pair of neutral Mg and In atoms in vacuum, most stable electronic state found, E = 0 for the dissociated atoms | scalar-relativistic LDA (remark: not checked against measurements) | E_int at R = 1.8 Å 4.906 eV | E_int at R = 2 Å 2.103 eV | E_int at R = 2.2 Å 0.582 eV | E_int at R = 2.4 Å -0.206 eV | E_int at R = 2.6 Å -0.573 eV | E_int at R = 2.8 Å -0.702 eV
pair of neutral Ar and Pt atoms in vacuum, most stable electronic state found, E = 0 for the dissociated atoms | scalar-relativistic Hartree-Fock (remark: not checked against measurements) | E_int at R = 0.3 Å 8121.3 eV | E_int at R = 0.35 Å 5457.1 eV | E_int at R = 0.4 Å 3777.5 eV | E_int at R = 0.45 Å 2668.8 eV | E_int at R = 0.5 Å 1931.2 eV | E_int at R = 0.6 Å 1082.5 eV
pair of neutral Sb and Ir atoms in vacuum, most stable electronic state found, E = 0 for the dissociated atoms | scalar-relativistic MP2 (remark: not checked against measurements; lacks spin-orbit coupling, which matters here) | E_int at R = 1.8 Å 3.075 eV | E_int at R = 2 Å -2.556 eV | E_int at R = 2.2 Å -4.307 eV
pair of neutral Ne and Bi atoms in vacuum, most stable electronic state found, E = 0 for the dissociated atoms | scalar-relativistic MP2 (remark: not checked against measurements; lacks spin-orbit coupling, which matters here) | E_int at R = 0.9 Å 174.3 eV | E_int at R = 1 Å 112.2 eV | E_int at R = 1.1 Å 71.78 eV | E_int at R = 1.2 Å 46.25 eV | E_int at R = 1.3 Å 30.18 eV | E_int at R = 1.4 Å 20.04 eV
an isolated pair of neutral Ga and Pt atoms, lowest electronic state found, relative to the separate atoms | scalar-relativistic MP2 (remark: not checked against measurements; lacks spin-orbit coupling, which matters here) | E_int at R = 1 Å 185.5 eV | E_int at R = 1.1 Å 116.0 eV | E_int at R = 1.2 Å 71.33 eV | E_int at R = 1.3 Å 43.11 eV | E_int at R = 1.4 Å 25.14 eV | E_int at R = 1.5 Å 13.66 eV
an isolated pair of neutral B and Fe atoms, lowest electronic state found, relative to the separate atoms | scalar-relativistic ωB97M-V (remark: not checked against measurements) | E_int at R = 0.35 Å 757.9 eV | E_int at R = 0.4 Å 540.7 eV | E_int at R = 0.45 Å 396.3 eV | E_int at R = 0.5 Å 293.2 eV | E_int at R = 0.6 Å 159.6 eV | E_int at R = 0.7 Å 87.35 eV
an isolated pair of neutral Cu and Ru atoms, lowest electronic state found, relative to the separate atoms | scalar-relativistic r2SCAN (remark: not checked against measurements) | E_int at R = 2.2 Å -1.967 eV
pair of neutral Be and Fe atoms in vacuum, most stable electronic state found, E = 0 for the dissociated atoms | scalar-relativistic Hartree-Fock (remark: not checked against measurements) | E_int at R = 0.1 Å 7564.8 eV | E_int at R = 0.125 Å 5301.4 eV | E_int at R = 0.15 Å 3894.4 eV | E_int at R = 0.2 Å 2267.7 eV | E_int at R = 0.25 Å 1403.9 eV | E_int at R = 0.3 Å 913.6 eV